## 4H-SiC, pair made of Sc substituting for Si and a H interstitial defect (Sc_Si–H_i), k-type Si site, M = 1 μB (q = -1), M = 0 μB (q = -2), metastable structure at q = -1
r2SCAN + one-dimensional multiphonon theory with HSE06 coupling results
remark: one charge is never the lowest (negative U); such values missed their lab check badly, and real capture can be far faster
electron capture cross section by direct multiphonon emission at room temperature for the defect in charge state -1: 3.9e-21 cm²

## bixbyite In2O3 (Ia-3), Te substituting for O (Te_O), total magnetization (μB): 1 for q = +3, 0 for q = +2, metastable minimum for q = +2
r2SCAN + one-dimensional multiphonon theory with HSE06 coupling results
remark: it has rearranged away from the named sites; one charge is never the lowest (negative U); from an extrapolated curve; such values missed their lab check badly, and real capture can be far faster
electron capture cross section by direct multiphonon emission at room temperature for the defect in charge state +3: 2.7e-14 cm²

## Ga1 In1 O4 Zn1 (P2/m), pair made of Mg substituting for Zn and N substituting for O (Mg_Zn–N_O), ordered cation arrangement, at the O site with 2 Ga and 2 Zn nearest neighbours, mean distance 2.03 Å, net magnetization 1 μB in charge state +2 and 0 μB in charge state +1, metastable structure in charge state +2
DD-r2SCAN + one-dimensional multiphonon theory with HSE06 coupling results
remark: one charge is never the lowest (negative U); the pair isn't bound at some charges; other routes probably dominate; depends on where the coupling is taken; such values missed their lab check badly, and real capture can be far faster
electron capture cross section by direct multiphonon emission at room temperature for the defect in charge state +2: 2.3e-16 cm²

## Ge, pair made of substitutional N and substitutional Sn (N_Ge–Sn_Ge), total magnetization (μB): 0 for q = +1, 1 for q = 0
r2SCAN + one-dimensional multiphonon theory with HSE06 coupling results
remark: depends on the cell's size; from an extrapolated curve; other routes probably dominate; such values missed their lab check badly, and real capture can be far faster
electron capture cross section by direct multiphonon emission at room temperature for the defect in charge state +1: 2.6e-24 cm²

## β-Si3N4, pair made of B substituting for Si and C substituting for Si (B_Si–C_Si), total magnetization (μB): 2 for q = +1, 1 for q = 0, metastable minimum for q = +1
HSE06 + one-dimensional multiphonon theory results
remark: such values missed their lab check badly, and real capture can be far faster
σ_p(T = 300 K) for direct multiphonon capture of a hole at a defect of charge 0: 2.4e-15 cm²
σ_p(T = 150 K) for direct multiphonon capture of a hole at a defect of charge 0: 3e-15 cm²
σ_p(T = 450 K) for direct multiphonon capture of a hole at a defect of charge 0: 2.3e-15 cm²
direct multiphonon hole capture coefficient at room temperature for the defect in charge state 0: 2.7e-08 cm³/s
apparent activation energy E_σ for hole capture at charge 0, from the cross-section near 300 K: 0.00 eV

## Si, pair made of a N interstitial defect and an O interstitial defect (N_i–O_i), total magnetization (μB): 0 for q = +1, 1 for q = 0
r2SCAN + one-dimensional multiphonon theory with HSE06 coupling results
remark: one charge is never the lowest (negative U); one vibration describes it poorly; from an extrapolated curve; other routes probably dominate; such values missed their lab check badly, and real capture can be far faster
electron capture cross section by direct multiphonon emission at room temperature for the defect in charge state +1: 1.7e-16 cm²

## O1 Zn1, Co substituting for Zn (Co_Zn), total magnetization (μB): 4 for q = +1, 3 for q = 0
r2SCAN + one-dimensional multiphonon theory with HSE06 coupling results
remark: other routes probably dominate; depends on where the coupling is taken; such values missed their lab check badly, and real capture can be far faster
electron capture cross section by direct multiphonon emission at room temperature for the defect in charge state +1: 1.7e-17 cm²

## rutile TiO2 (P42/mnm), Au substituting for Ti (Au_Ti), spin moment 1 μB at q = 0, 0 μB at q = -1, metastable structure at q = 0 and -1
HSE06 + one-dimensional multiphonon theory results
remark: one charge is never the lowest (negative U); depends on the cell's size; the host also self-traps holes; a lower state was found; other routes probably dominate; depends on where the coupling is taken; such values missed their lab check badly, and real capture can be far faster
σ_p(T = 300 K) for direct multiphonon capture of a hole at a defect of charge -1: 3e-21 cm²
σ_p(T = 150 K) for direct multiphonon capture of a hole at a defect of charge -1: 2.7e-21 cm²
σ_p(T = 450 K) for direct multiphonon capture of a hole at a defect of charge -1: 4.1e-21 cm²
direct multiphonon hole capture coefficient at room temperature for the defect in charge state -1: 2.1e-14 cm³/s
apparent activation energy E_σ for hole capture at charge -1, from the cross-section near 300 K: 0.02 eV

## monoclinic HfO2, Fe interstitial defect (Fe_i), total magnetization (μB): 4 for q = +2, 3 for q = +1
HSE06 + one-dimensional multiphonon theory results
remark: other routes probably dominate; depends on where the coupling is taken; such values missed their lab check badly, and real capture can be far faster
electron capture cross section by direct multiphonon emission at room temperature for the defect in charge state +2: 3.3e-22 cm²
electron capture cross section by direct multiphonon emission at 150 K for the defect in charge state +2: 1.3e-22 cm²
electron capture cross section by direct multiphonon emission at 450 K for the defect in charge state +2: 1.3e-21 cm²
electron capture coefficient C_n at room temperature by direct multiphonon capture, initial charge state +2: 3.1e-15 cm³/s
apparent activation energy for thermally activated electron capture, from σ_n(T) near 300 K, capture at charge +2: 0.07 eV

## monoclinic ZrO2 (P21/c), Sn substituting for Zr (Sn_Zr), total magnetization (μB): 1 for q = +1, 0 for q = 0
DD-r2SCAN + one-dimensional multiphonon theory with HSE06 coupling results
remark: the carrier changes its orbital on the way; the host also self-traps holes; from an extrapolated curve; near or past the s-wave limit, so it only shows fast capture; such values missed their lab check badly, and real capture can be far faster
σ_p(T = 300 K) for direct multiphonon capture of a hole at a defect of charge 0: 2.2e-14 cm²

## bixbyite Y2O3, Bi substituting for Y (Bi_Y), 6-coordinate Y site, mean Y–O bond length 2.28 Å, spin-only moments 0 μB (charge 0) and 1 μB (charge -1)
HISS + one-dimensional multiphonon theory with HSE06 coupling results
remark: one charge is never the lowest (negative U); such values missed their lab check badly, and real capture can be far faster
electron capture cross section by direct multiphonon emission at room temperature for the defect in charge state 0: 4.8e-15 cm²

## rutile SnO2, Ca substituting for Sn (Ca_Sn), total magnetization (μB): 1 for q = -1, 0 for q = -2
DD-r2SCAN + one-dimensional multiphonon theory with HSE06 coupling results
remark: the carrier changes its orbital on the way; from an extrapolated curve; near or past the s-wave limit, so it only shows fast capture; such values missed their lab check badly, and real capture can be far faster
σ_p(T = 300 K) for direct multiphonon capture of a hole at a defect of charge -2: 3.1e-13 cm²

## tetragonal SrTiO3 (I4/mcm), Au on Ti's site, net spin 0 μB at charge +1 and 1 μB at charge 0
HISS + one-dimensional multiphonon theory with HSE06 coupling results
remark: one charge is never the lowest (negative U); the carrier changes its orbital on the way; depends on the cell's size; may include a distortion of the host itself; from an extrapolated curve; other routes probably dominate; such values missed their lab check badly, and real capture can be far faster
electron capture cross section by direct multiphonon emission at room temperature for the defect in charge state +1: 1.6e-16 cm²

## alpha-Al2O3 (R-3c), Al interstitial (Al_i), total magnetization (μB): 0 for q = -1, 1 for q = -2, metastable minimum for q = -1
HISS + one-dimensional multiphonon theory with HSE06 coupling results
remark: a lower electronic state was found; other routes probably dominate; such values missed their lab check badly, and real capture can be far faster
electron capture cross section by direct multiphonon emission at room temperature for the defect in charge state -1: 4.6e-22 cm²

## wurtzite AlN (P63mc), Tc on Al's site, net spin 2 μB at charge +2 and 1 μB at charge +1
r2SCAN + one-dimensional multiphonon theory with HSE06 coupling results
remark: such values missed their lab check badly, and real capture can be far faster
σ_p(T = 300 K) for direct multiphonon capture of a hole at a defect of charge +1: 6.2e-23 cm²

## HfZrO4 (Pc), Si on Hf's site next to a vacancy of O, on the O site with 2 Hf + 1 Zr neighbours at a mean 2.11 Å, net spin 1 μB at charge +1 and 0 μB at charge 0, in a metastable form at charge +1
r2SCAN + one-dimensional multiphonon theory with HSE06 coupling results
remark: it has rearranged away from the named sites; one charge is never the lowest (negative U); other routes probably dominate; depends on where the coupling is taken; such values missed their lab check badly, and real capture can be far faster
electron capture cross section by direct multiphonon emission at room temperature for the defect in charge state +1: 6.8e-16 cm²